| Formula | Space group | Case | Theory | Remark | Result |
|---|---|---|---|---|---|
| HCl-induced Ge–O bond scission in GeF₃-OSi(OH)₃ (a cluster representing germanium silicate) in water | - | 3 further explicit waters, etchant at 1 mol/L, its parts already together, an alternative to the lowest path found, associative path | LC-ωPBE-D3(BJ)/SMD//B3LYP-D4 | this method missed its lab check; rough, as a constrained structure stands in for a saddle | Gibbs free energy barrier at 25 °C (largest rise from the reactants or any preceding minimum) 28.3 kJ mol⁻¹ |
| non-crystalline La₂Hf₂O₇ | - | reaction La-O + HCl → La-Cl + H-O of one molecule with one La-O bond, at one 2.41 Å bond picked for a low transition state and for a low product, with the attacked La bonded to 6 O, and the leaving O to 1 Hf and 2 La at angles of 86° and 117° to the bond | PBE0-D3(BJ) on r2SCAN+rVV10 geometries | the same calculation in r2SCAN+rVV10 missed its lab check on reaction energies; a learned potential made the glass; other bonds change too; the search is unsure in glasses with a metal; the molecule falls apart with no barrier; the attacked bond doesn't fully break; the energy may include a settling of the glass | energy of reaction from the separated gas molecule and glass, negative when energetically favored -2.44 eV |
| H interstitial in amorphous In-Al-Zn-O (In:Al:Zn = 3:1:2) | - | 154-atom sample no. 5 | HSE06 (relaxed in HSE06) + transition-state theory with r2SCAN prefactors | a learned potential made the glass; the activation energy is too high, to judge by measurements on In-Ga-Zn oxides | activation energy E_a for diffusion of the defect with charge +1 between 100 and 400 °C 1.17 eV; log₁₀(D₀ / cm² s⁻¹) for charge state +1, 100–400 °C -1.8 |
| diniobium nitride | P3̄1m | vacancy-mediated migration of vanadium, on Nb's site, paired with a vacancy of Nb | optB86b-vdW on r2SCAN geometries | the same calculation in r2SCAN missed its lab check | activation energy of diffusion at a fixed vacancy concentration 2.80 eV |